Within vdW-DF-cx, Co6NbTa in Fm-3m, #225 is found to have an E_f of -0.3 eV atom⁻¹.

Cs2KRuH6 in Fm-3m was studied in MACE-MPA-0 (machine-learned potential), where its E_f equals -0.2 eV atom⁻¹.

Al3InN3P in Pm, #6 was studied in hybrid DFT (HSE06) (remark: doubtful: it includes the strain energy of another functional's geometry), where its E_f equals -0.8 eV atom⁻¹.

Within DFT (r2SCAN), Na3H2F in P-3m1, #164 is found to have an E_f of -1.2 eV atom⁻¹.

Within DFT (PBEsol), Sc2N in P-3m1, #164 is found to have an E_f of -1.4 eV atom⁻¹.

Within hybrid DFT (HSE06), TaBiSrBaO6 in Cm, #8 is found to have an E_f of -2.6 eV atom⁻¹.

Ga2SeS in P2/m, #10 was studied in revTPSS (remark: doubtful: it includes the strain energy of another functional's geometry), where its E_f equals -0.5 eV atom⁻¹.

Within SG4, KGeH3 (potassium germyl) in P21/m, #11 is found to have an E_f of -0.1 eV atom⁻¹.

Within PET-OMAD-S (machine-learned potential), RbKSc2S4 in P-6m2 is found to have an E_f of -1.8 eV atom⁻¹.

Within vdW-DF3-opt2, MgBa2P2 in Cmc21, #36 is found to have an E_f of -1.1 eV atom⁻¹.

As measured, V3B2 (P4/mbm) has a formation enthalpy of -303.76 kJ/mol (298 K). V3B2 in P4/mbm, #127 was studied in DFT (LDA), where its E_f equals -0.8 eV atom⁻¹.

HfWSi2 in Imm2, #44 was studied in rMS-RPBEl, where its E_f equals -0.2 eV atom⁻¹.

Nb4Ge3Sn in Pm, #6 was studied in hybrid DFT (HSE06), where its E_f equals 0.0 eV atom⁻¹.

Ag2MgGeS4 in I-42m, #121 was studied in hybrid DFT (HSE06), where its E_f equals -0.6 eV atom⁻¹.

Within MS-PBEl, VZr3N2 in Amm2, #38 (remark: doubtful: it includes the strain energy of another functional's geometry) is found to have an E_f of -1.1 eV atom⁻¹.

Pb4CGe3 in P-4m2, #115 was studied in DFT (LDA) (remark: doubtful: it includes the strain energy of another functional's geometry), where its E_f equals 0.7 eV atom⁻¹.